Simulation summary

Compound & System & Theory & Remark & Result \\
\hline
amorphous LaAlO3 & reaction La-O + NH3 → La-NH2 + H-O of one molecule with one La-O bond, at one 2.33 Å bond picked as typical, with the attacked La bonded to 7 O, and the leaving O to 1 Al and 2 La at angles of 98° and 131° to the bond, at the transition state & r2SCAN+rVV10 & a learned potential made the glass; other bonds change too & partial charge of the attacked lanthanum from Bader analysis 2.14 e; Bader charge q(O) of the leaving atom -1.48 e; Bader charge on the N atom of the molecule -1.51 e; net atomic charge of the transferred H from Bader analysis 0.55 e \\
La2O3 with an amorphous structure & reaction La-O + HF → La-F + H-O of one molecule with one La-O bond, at one 2.39 Å bond picked for a low transition state and for a low product, with the attacked La bonded to 6 O, and the leaving O to 3 La at angles of 105° and 106° to the bond, before the molecule comes & r2SCAN+rVV10 & a learned potential made the glass & partial charge of the attacked lanthanum from Bader analysis 2.10 e; Bader charge q(O) of the leaving atom -1.36 e \\